* gas-phase protolysis Ni(tmeda)Cl2 + (CH3)2NNH2 → Ni(CH3N(CH3)NH)(tmeda)Cl + HCl, tmeda: tetramethylethylenediamine: collision-limit rate theory on PBE0-D3(BJ)//ωB97X-D3(BJ) (remark: the same calculation in ωB97M-V missed its lab check on rates; no saddle was found, and the real rate may be far lower; a ground state's spin is unsure) log10 of an upper bound on the rate constant in cm³ molecule⁻¹ s⁻¹ (100 °C, high-pressure limit) -29.5, log10 of an upper bound on the rate constant in cm³ molecule⁻¹ s⁻¹ (200 °C, high-pressure limit) -25.6, log10 of an upper bound on the rate constant in cm³ molecule⁻¹ s⁻¹ (300 °C, high-pressure limit) -23.1, log10 of an upper bound on the rate constant in cm³ molecule⁻¹ s⁻¹ (400 °C, high-pressure limit) -21.3
* gas-phase protolysis Co(acac)2 + HN(CH3)2 → Co(N(CH3)2)(acac) + Hacac, Hacac: acetylacetone (enol), acac: acetylacetonate: collision-limit rate theory on ωB97M-V//ωB97X-D3(BJ) (remark: this method missed its lab check on rates; no saddle was found, and the real rate may be far lower) log10 of an upper bound on the rate constant in cm³ molecule⁻¹ s⁻¹ (100 °C, high-pressure limit) -29.8, log10 of an upper bound on the rate constant in cm³ molecule⁻¹ s⁻¹ (200 °C, high-pressure limit) -25.1, log10 of an upper bound on the rate constant in cm³ molecule⁻¹ s⁻¹ (300 °C, high-pressure limit) -22.1, log10 of an upper bound on the rate constant in cm³ molecule⁻¹ s⁻¹ (400 °C, high-pressure limit) -19.9
* the gas-phase ligand exchange GaHF2 + AlH3 → GaH2F + AlH2F: collision theory for hard spheres 5 Å across (remark: not checked against measurements; no saddle was found, and the real rate may be far lower; the pair may be trapped as a complex) log10 of an upper bound on the rate constant in cm³ molecule⁻¹ s⁻¹ (100 °C, high-pressure limit) -9.3, log10 of an upper bound on the rate constant in cm³ molecule⁻¹ s⁻¹ (200 °C, high-pressure limit) -9.3, log10 of an upper bound on the rate constant in cm³ molecule⁻¹ s⁻¹ (300 °C, high-pressure limit) -9.2, log10 of an upper bound on the rate constant in cm³ molecule⁻¹ s⁻¹ (400 °C, high-pressure limit) -9.2
* gas-phase conversion of NiCl2 to Ni(CH3S)Cl via protonolysis by CH3SH with release of HCl: collision-limit rate theory on r²SCAN-D4//ωB97X-D3(BJ) (remark: the same calculation in ωB97M-V missed its lab check on rates; no saddle was found, and the real rate may be far lower) log10 of an upper bound on the rate constant in cm³ molecule⁻¹ s⁻¹ (100 °C, high-pressure limit) -12.7, log10 of an upper bound on the rate constant in cm³ molecule⁻¹ s⁻¹ (200 °C, high-pressure limit) -11.9, log10 of an upper bound on the rate constant in cm³ molecule⁻¹ s⁻¹ (300 °C, high-pressure limit) -11.4, log10 of an upper bound on the rate constant in cm³ molecule⁻¹ s⁻¹ (400 °C, high-pressure limit) -11.0